First-principles data

| Compound | Space group | Method | Length of lattice vector a [Å] | c lattice constant [Å] | Theoretical density [g/cc] | Mean nearest-neighbour (NN) spacing [Å] |
|---|---|---|---|---|---|---|
| WMoS2Se2 | P3m1 | PBE+D3(BJ) | 3.214 | 12.40 | 7.513 | 2.448 |